DFT results

When AlSi₈As (space group Pmn2₁, orthorhombic) is calculated with HSE06, the computed E_g (direct) is 1.28 eV and the computed E_gap with SO coupling is 1.19 eV. We ran r2SCAN on SnPd₃O₈ (space group P2, monoclinic) and found that its E_f is -0.8 eV per atom.